Computed values

At the r2SCAN+rVV10 level, GdAsTe [Pnma] shows a mean Bader basin volume (Gd) of 17.6 Å³, a mean Bader basin volume (As) of 24.6 Å³ and a mean Bader basin volume (Te) of 34.6 Å³. At the DFT (r2SCAN) level, Sc5Zn24 [I-43m] shows a nearest neighbours (Zn–Zn) of 2.43 Å and a nearest neighbours (Sc–Zn) of 2.78 Å. At the r2SCAN+U level, Ca2MnPuO6 [R-3] shows an effective density of valence states at 300 K of 1.7e+20 per cm³, a distance to the next valence band of its spin of 0.09 eV and a distance to the valence top of the other spin of 1.84 eV. At the DFT (r2SCAN) level, Sr2RhF7 [P21/c] shows a volume of 13.9 Å³ per atom. At the hybrid DFT (HSE06) level, Sr3Pd7Sb2 [P2/m] shows a calculated band gap of 0.00 eV. At the DFT (r2SCAN) level, ScZrCoSi2 [C2/m] (remark: metallic, and in good metals electrons carry most of the heat) shows a bulk over shear modulus of 1.45, a longitudinal sound speed of 7.20 km/s, a transverse sound speed of 4.32 km/s, a mean sound speed of 4.77 km/s, a Debye temperature of 565 K and a minimum lattice thermal conductivity of 1.4 W/(m K). According to DFT (r2SCAN), Ac2PuN4 [I4/mmm] has an interband ε2 (3 eV) of 5.9 and an interband ε2 (5 eV) of 11. According to r2SCAN+rVV10, PdF2 [P21/c] has a magnetic moment of 0.00 μB per atom. At the r2SCAN+U level, columbite FeNb2O6 shows an electron effective mass of 6.10 electron masses. At the hybrid DFT (HSE06) level, Cs2TlF5 [C2/m] shows a calculated band gap of 5.05 eV. At the r2SCAN+rVV10 level, SrPb2As2 [R-3m] shows a sunlight absorbed by an opaque piece of 57 %, a daylight through a 10 nm film of 27 %, a width of hyperbolic range of 0.00 eV and a mean interband ε2 from 800 to 2500 nm of 3.2. At the DFT (r2SCAN) level, PrBiCu2O2Se2 [P4mm] shows a mean Bader basin volume (Pr) of 17.8 Å³, a mean Bader basin volume (Bi) of 19.3 Å³, a mean Bader basin volume (Cu) of 13.4 Å³, a mean Bader basin volume (O) of 12.8 Å³ and a mean Bader basin volume (Se) of 25.6 Å³.